Computed values

[Al(NH₂OH)(OH)(H₂O)₄]²⁺ in aqueous solution, octahedral, singlet, ligand bound by 1 O on N, protonated at amine N; ligand, in any protonation state: hydroxylamine by ωB97M-V/SMD//B3LYP-D4 with no outer waters -> Wiberg bond order from Al to the ligand's O on N 0.47, Wiberg index for the aluminum–hydroxide bond 0.56, lowest Al–OH2 Wiberg bond index 0.33, maximum Al–OH₂ Wiberg bond index 0.34